At the r²SCAN+U level, SrCo(AsO4)(OH) (space group P212121) shows a 3d orbital population per Co atom (occupied states) of 7.2, a Co 3d-band center vs. VBM (occupied states) of -2.38 eV, a 1s orbital population per H atom (occupied states) of 0.3, a H 1s-band center vs. VBM (occupied states) of -6.71 eV, a 4s orbital population per As atom (occupied states) of 0.5 and an As 4s-band center vs. VBM (occupied states) of -9.18 eV.

According to r²SCAN, the Ca-Pd-Ga-Al compound CaPd4Ga2Al (space group #166) has a 4d orbital population per Pd atom (occupied states) of 9.4, a Pd 4d-band center vs. E_F (occupied states) of -3.61 eV, a 4s orbital population per Ga atom (occupied states) of 1.2, a Ga 4s-band center vs. E_F (occupied states) of -6.93 eV, a 4p orbital population per Ga atom (occupied states) of 2.3 and a Ga 4p-band center vs. E_F (occupied states) of -3.21 eV.

At the r²SCAN+rVV10 level, TlLa2CuSe4 (space group Cmcm) shows a 3d orbital population per Cu atom (occupied states) of 9.7, a Cu 3d-band center vs. VBM (occupied states) of -1.70 eV, a 4p orbital population per Se atom (occupied states) of 4.7 and a Se 4p-band center vs. VBM (occupied states) of -2.43 eV.

According to r²SCAN+rVV10, C24H18CuN8O2 (space group P-1) has a 2p orbital population per N atom (occupied states) of 3.2, a N 2p-band center vs. VBM (occupied states) of -4.90 eV, a 1s orbital population per H atom (occupied states) of 0.7 and a H 1s-band center vs. VBM (occupied states) of -6.48 eV.